formula & space group & case & theory & remark & result & expt. \\
\hline
perovskite lanthanum yttrium oxide & - & biaxial ε$_{∥}$ = -2.4%, (001) plane & DFT (r2SCAN) & - & frequency of the lowest Γ-point optical mode (negative values denote imaginary frequencies) 44.17 1/cm; mean electronic dielectric constant ε$_{∞}$ 4.281; directionally averaged long-wavelength refractive index 2.069 & - \\
ordered Cd$_{0.2}$Zn$_{0.8}$Se$_{0.8}$Te$_{0.2}$ & Imm2 & at 0.5 gigapascals & r2SCAN+rVV10 & - & mean atomic volume 24.4 A^3/atom & - \\
Zr$_{2}$TiS$_{5}$Se & Cm & - & rVV10 & without LO-TO splitting & highest-frequency Γ mode without LO–TO splitting 322 1/cm & - \\
LuCoPO & P4/nmm & biaxial ε$_{∥}$ = -0.75%, (001) plane & r2SCAN+rVV10 & - & mean atomic volume 13.5 A^3/atom & - \\
NbRu2Al & Fm-3m & +1% uniaxial strain along [111] & DFT (r2SCAN) & - & frequency of the lowest Γ-point optical mode (negative values denote imaginary frequencies) 199.0 1/cm & - \\
Ba2Br5 & Ibam & -2.25% biaxial strain in the (001) plane & r2SCAN+SOC & - & density of electronic states g(E) within roughly 0.4 eV on either side of the Fermi level 0.252 states/eV per atom & - \\
La$_{3}$Fe$_{2}$RuCo$_{6}$ & C2/m & - & DFT (PBEsol) & doubtful: it relaxed to a cell whose proportions differ from the given one's by over 8% & incompressibility 110 GPa & - \\
anti-ThCr2Si2-type Gd$_{2}$BiO$_{2}$ & - & (001)-plane biaxial strain: +2%, cell clamped out of plane & DFT (PBEsol) & - & density of electronic states g(E) within roughly 0.2 eV on either side of the Fermi level 0.147 states/eV per atom; DOS spin polarization near E$_{F}$ -11.20 %; max. atomic spin moment m$_{s}$ 6.837 μB; energy difference ΔE with respect to the unstrained lattice 9.561 meV/atom; average in-plane stress (σ$_{xx}$ + σ$_{yy}$)/2 (tensile > 0) 3.628 GPa & - \\
AuAg$_{4}$ & I4/m & at 10 gigapascals & EAM (force field) & - & frequency of the lowest Γ-point optical mode (negative values denote imaginary frequencies) 108.8 1/cm & - \\
Ag$_{3}$InGa$_{2}$S$_{6}$ & C2/m & - & DFT (PBEsol) & doubtful: it relaxed to a cell whose proportions differ from the given one's by over 8% & longitudinal wave speed c$_{L}$ in a polycrystal 4.180 km/s; polycrystalline transverse sound velocity 1.691 km/s; Θ$_{D}$ (elastic) 206.3 K & - \\
In$_{6}$NP$_{4}$As & R3 & biaxial ε$_{∥}$ = -2%, (0001) plane & DFT (r2SCAN) & - & relative change in the (0001) interplanar spacing 1.134 % & - \\
AgCuZnPbSe4 & I-4 & - & DFT (LDA) & - & incompressibility 64 GPa & - \\
Cs$_{2}$KInBr$_{3}$Cl & Pm & - & DFT (PBEsol) & doubtful & directionally averaged hole effective mass (harmonic mean) 1.149 m_e & - \\
ordered In$_{0.6}$Al$_{0.4}$As & R3m & - & hybrid DFT (HSE06) & - & calculated E$_{g}$^dir 1.013 eV & - \\
Ti2MoAl & P4/mmm & - & PET-OMat-S (machine-learned potential) & - & E$_{f}$ -0.34 eV per atom & - \\
LuSc$_{2}$InGaN$_{5}$ & Imm2 & - & SevenNet-0+D3(BJ) (machine-learned potential) & - & E$_{f}$ -1.26 eV per atom & - \\
Ge$_{4}$S$_{5}$O$_{3}$ & P1 & - & hybrid DFT (HSE06) & - & calculated band-gap energy 3.32 eV & - \\
Mg$_{2}$SiO$_{4}$ (magnesium orthosilicate) & P$\bar{3}$m1 & [11$\bar{2}$0] axis strained uniaxially by +2.4% & r2SCANh & - & calculated band-gap energy 6.43 eV & unstrained Mg2SiO4 (forsterite, Pnma): band gap 7.8 eV \\
CaSnN2 & I-42d & - & hybrid DFT (HSE06) & - & mean atomic volume 15.8 A^3/atom & - \\
ordered AlP$_{0.5}$As$_{0.25}$Sb$_{0.25}$ & R3m & at 2 gigapascals & DFT (r2SCAN) & - & calculated band-gap energy 0.41 eV & - \\
Mg$_{2}$VN$_{3}$ & C2/c & at the lattice parameters of Mg$_{2}$TaN$_{3}$ & optB86b-vdW & - & calculated E$_{g}$^dir 0.844 eV & - \\
NaRb$_{2}$TeF & P4/mmm & - & N12-SX & - & calculated E$_{g}$^dir 2.118 eV & - \\
Li$_{2}$SiS$_{3}$ & Cmc2$_{1}$ & - & DFT (LDA) & - & mean atomic volume 18.7 A^3/atom & - \\
CaCd$_{2}$Zn$_{2}$Te$_{5}$ & R3m & uniaxially strained by +1.5% along [0001], zero transverse strain & DFT (PBEsol) & - & energy difference ΔE with respect to the unstrained lattice 1.710 meV/atom; uniaxial normal stress (compression negative) 1.097 GPa & - \\